Simulation summary

With MS2, we obtain for Re<sub>2</sub>MoO<sub>9</sub> in Cmmm (remark: doubtful) a density of states within about 0.4 eV of the Fermi level of 0.287 states/eV per atom.
Calculations on ordered CdS<sub>0.8</sub>Se<sub>0.2</sub> in R3m with MACE-MPA-0 (machine-learned potential) yield a volume of 27.1 Å³ per atom.